DFT results

At the PET-OMAD-S (machine-learned potential) level, VPd2Cu (P4/mmm) shows a bulk modulus B of 189 GPa. According to GGA-PBEsol, rock-salt BaTe (Fm-3m) has a mean electronic dielectric constant ε∞ of 6.243, a static refractive index n(0) averaged over directions of 2.499 and a birefringence Δn (ne − no) of 0.000. Experimentally, BaTe (Fm-3m) has an electronic permittivity of 5.66 (rock-salt) and a refractive index of 2.44 (cubic, at 589 nm, 298 K). At the TPSSh level, MgCd₃Hg₂Te₆ (P3m1) (uniaxially strained by +2.4% along [1-100]) shows a computed Eg of 0.74 eV. According to SevenNet-0 (machine-learned potential), GdY₅Ag₄Al₂ (I4/mmm) has a transverse elastic wave velocity in the polycrystal of 1.575 km s⁻¹ and a θD from the mean sound velocity of 182.9 K.